Simulation summary

| compound | symmetry | method | result |
|---|---|---|---|
| V3W2Cr | Cmmm, No. 65 | DFT (r2SCAN) | elastic constant (C44) 69.0 GPa; elastic constant (C55) 55.3 GPa; elastic constant (C66) 111 GPa |
| Cs2PdSeS | Imm2, No. 44 | hybrid DFT (HSE06) | calculated band gap 2.0 eV |
| Mg2Au4ZnSn | R-3m, No. 166 | DFT (r2SCAN) | states at Fermi level with spin-orbit coupling 0.25 per eV per atom |
| Cs3K3MnCl8 | R-3m, No. 166 | r²SCAN+U+rVV10 | mean Bader basin volume (Cs) 37.9 Å³; mean Bader basin volume (K) 21.4 Å³; mean Bader basin volume (Mn) 11.9 Å³; mean Bader basin volume (Cl) 35.4 Å³ |
| Be3Mn4Ge3O12S | P-43n, No. 218 | hybrid DFT (HSE06) | calculated least direct gap 4.11 eV |
| La(H2PO2)3·H2O | P-1, No. 2 | r²SCAN+rVV10 | mean Bader basin volume (La) 17.6 Å³; mean Bader basin volume (H) 8.3 Å³; mean Bader basin volume (P) 4.8 Å³; mean Bader basin volume (O) 16.8 Å³ |
| Ba2CaAl2P4 | C2/m | r²SCAN+rVV10 | gap slope with pressure -44.2 meV/GPa; calculated gap slope with log volume 2.29 eV; calculated least direct gap slope with log volume 2.27 eV; hydrostatic bulk modulus 51.9 GPa |
| MgAu3Zn4 | Immm | DFT (r2SCAN) | elastic constant (C44) 13.8 GPa; elastic constant (C55) 49.5 GPa; elastic constant (C66) 53.1 GPa |